Computed values

1. C2HgN2S2 (space group P21/c), in the C2HgN2Se2 lattice: GLLB-SC theoretical lowest direct band-gap energy E_dir 4.410 eV
2. MgHg2S3 (space group Cc), +1.2% strain applied along the [010] axis: MACE-MPA-0 (machine-learned potential) lowest zone-center optical phonon frequency (negative if imaginary) 26.93 1/cm